Calculated properties

PBEsol predicts that Ta2TiVC4 (space group P2/m) has a formation energy of -0.69 eV/atom.
r2SCAN gives IrInBi (space group F-43m) a formation energy of -0.11 eV/atom.
r2SCAN predicts that YGa2AlO6 (space group Cm) has a formation energy of -2.74 eV/atom.
MACE-MPA-0 (machine-learned potential) predicts that PbSn4S5 (space group I4/mmm) has a formation energy of -0.43 eV/atom.
MACE-MPA-0 (machine-learned potential) predicts that HfMoN2 (space group P4/mmm) has a formation energy of -1.03 eV/atom.
SevenNet-0 (machine-learned potential) predicts that Pb2ScNbO6 (space group P4/mmm) has a formation energy of -2.25 eV/atom.
MACE-MPA-0 (machine-learned potential) predicts that HfZrCu (space group I4mm) has a formation energy of -0.15 eV/atom.
PET-OMat-S (machine-learned potential) predicts that NaLiGe2 (space group C2/c) has a formation energy of 0.03 eV/atom.
r2SCAN predicts that HgZnSe2 (space group P2) (remark: doubtful: it includes the strain energy of another functional's geometry) has a formation energy of -0.40 eV/atom.
SevenNet-l3i5 (machine-learned potential) predicts that Ir2Ni6GeSi3 (space group Pm) has a formation energy of -0.50 eV/atom.
PBE gives InAlPAs (space group Pm) (remark: doubtful: it includes the strain energy of another functional's geometry) a formation energy of -0.36 eV/atom.
r2SCAN+rVV10 predicts that Sn2S2SeTe (space group P3m1) (remark: doubtful: it includes the strain energy of another functional's geometry) has a formation energy of -0.39 eV/atom.
PBE predicts that MnVAlSn2 (space group Cmce) has a formation energy of -0.05 eV/atom.
PBEsol gives Ta3C2 (space group P63/mmc) (remark: doubtful: it includes the strain energy of another functional's geometry) a formation energy of -0.38 eV/atom.
PBE+D3(BJ) gives ZnSnO2 (space group P4mm) a formation energy of -1.15 eV/atom.
PBE+U predicts that Cu3NiO3 (space group R-3c) has a formation energy of -0.62 eV/atom.
rVV10 predicts that TaNbP2 (space group Imm2) has a formation energy of -0.88 eV/atom.
PBEsol predicts that HfZr3S8 (space group Cmmm) has a formation energy of -1.34 eV/atom.
PBEsol predicts that monoclinic Nb6C5 has a formation energy of -0.72 eV/atom.
PBEsol gives Cu2ZnSnO4 (space group P-3m1) a formation energy of -0.84 eV/atom.
PET-OMat-S (machine-learned potential) predicts that Ni2RhAl3 (space group P4/mmm) has a formation energy of -0.78 eV/atom.
PBEsol gives Bi2RuAlO6 (space group P4/mmm) a formation energy of -1.47 eV/atom.
WC predicts that Sn3GeO8 (space group Pmm2) (remark: doubtful: it includes the strain energy of another functional's geometry) has a formation energy of -1.58 eV/atom.
LDA predicts that SrTi3O6 (space group P4/mmm) (remark: doubtful: it includes the strain energy of another functional's geometry) has a formation energy of -3.04 eV/atom.
MACE-MPA-0 (machine-learned potential) predicts that Pt3Cd3In2 (space group Pmm2) has a formation energy of -0.20 eV/atom.
RPBE gives Co4HfVSi4 (space group Cmmm) (remark: doubtful) a formation energy of -0.50 eV/atom.
LDA gives 3R-TaS2 (started as R3m (form 1)) (remark: doubtful: it includes the strain energy of another functional's geometry) a formation energy of -1.23 eV/atom. Measurements on TaS2 (hexagonal) find a formation enthalpy of -354 kJ/mol (298 K).
PBEsol predicts that Sc5In2N7 (space group C2/m) has a formation energy of -1.43 eV/atom.
PBE+D3(BJ) predicts that Sn4S5Se3 (space group Pm) (Pm order with 33% unlike pairs) has a formation energy of -0.46 eV/atom.
MACE-MPA-0 (machine-learned potential) gives Pb2Ge2SeTe3 (space group Pmmm) a formation energy of -0.24 eV/atom.
r2SCAN predicts that α-Sr3P2O8 (remark: doubtful: it includes the strain energy of another functional's geometry) has a formation energy of -3.21 eV/atom. In the lab, Sr3P2O8 (R-3m) shows a formation enthalpy of -985.4 kcal/mol (298 K).
PET-OMat-S (machine-learned potential) gives Zn4S2SeTe (space group P3m1) (P3m1 order with 30% unlike pairs) a formation energy of -0.65 eV/atom.